DFT results

In2S2Se in C2, (100) surface, 9.9 Å film
functional: PBEsol+D3(BJ)
ionization potential (IP): 5.95 eV

orthorhombic SnSi2Ge3(010) surface in Imm2, 18.2 Å film, hydrogen-capped
functional: PBEsol
ionization potential (IP): 4.14 eV

ordered In0.5Al0.5Se, isolated sheet
functional: HSE06@PBE
remark: doubtful
ionization potential (IP): 6.41 eV

orthorhombic BiSbSe3(100) surface in Pnma, 5.8 Å film
functional: HSE06@PBE
ionization potential (IP): 5.59 eV

β-trisilicon tetranitride(0001) surface, 4.4 Å film
functional: optB88-vdW
ionization potential (IP): 6.07 eV

monoclinic Ge2Sc2SeTe4(010) surface in Cm, 5.8 Å film
functional: PBEsol
ionization potential (IP): 5.01 eV

MgZn3O4 in R-3m, (11-20) surface, 6.1 Å film
functional: HSE03
ionization potential (IP): 5.75 eV

WTiO4 in Pmn21, (100) surface, 5.7 Å film
functional: r2SCAN
ionization potential (IP): 4.19 eV

rhombohedral dibismuth triselenide, isolated sheet, 1 layer
functional: rev-vdW-DF2
ionization potential (IP): 6.15 eV

trigonal ordered In0.5Ga0.5N(11-20) surface in P3m1, 5.0 Å film
functional: PBE+D3(BJ)
ionization potential (IP): 5.28 eV

trigonal InGaNAs(11-20) surface in P3m1, 3.7 Å film
functional: r2SCAN
ionization potential (IP): 5.54 eV

rhombohedral GaSbP6(11-20) surface in R3m, 7.3 Å film
functional: r2SCAN
ionization potential (IP): 5.20 eV

Sn2PtS3Se3, isolated sheet
functional: PBE
remark: doubtful
ionization potential (IP): 5.67 eV

tetragonal KInS2(110) surface in I-42d, 10.1 Å film
functional: PBEsol
ionization potential (IP): 5.31 eV

rhombohedral diantimony tritelluride in R-3m, isolated sheet, 3 layers
functional: revPBE+D3(BJ)
ionization potential (IP): 4.43 eV

Hg2ZnSSe2 in Cm, (010) surface, 4.2 Å film
functional: PBE
ionization potential (IP): 5.60 eV